formula	space group	system	theory	lattice constant a [angstrom]	b lattice parameter [angstrom]	unit-cell parameter c [angstrom]	avg. dopant–NN distance (6 neighbors) [angstrom]	volume change per atom [%]
IrPtNi2Si4	Pm	substitutional Ge on the Si site (next to 2 Ir, 3 Ni and 1 Pt), 25% Ge	DFT (PBEsol)	5.261	3.481	5.940	2.446	2.424